Calculated properties

| Formula | System | Method | S-Ni bond distance at the defect in the 64-site cell with one k-point [Å] | Total magnetic moment (spin contribution) [μ_B] |
|---|---|---|---|---|
| diamond cubic silicon | Niᵢ–S_Si pair, Cs geometry, charge q = 0 | DFT (r2SCAN) | 2.179 | 0 |